Simulation summary

transition-state theory on rev-vdW-DF2//r2SCAN+rVV10 (no better than guessing on published processes) run on clean Co(0001) compared with amorphous TiO₂ with an OH density of 4.1 nm⁻², initial uptake of TiCl4 with no inhibitor, precursor at 10 Pa (remark: this method missed its lab check on sticking probabilities; first steps on ideal surfaces, not a film's selectivity; one patch of a glass that a learned potential made; this approach missed its lab check on selectivity; uptake on Co(0001) may be too high; uptake on TiO2 may be too high) finished: log10 of the uptake rate ratio of Co(0001) to TiO₂ at 150 °C = 0.0, log10 of the uptake rate ratio of Co(0001) to TiO₂ at 250 °C = 0.0, log10 of the uptake rate ratio of Co(0001) to TiO₂ at 350 °C = 0.0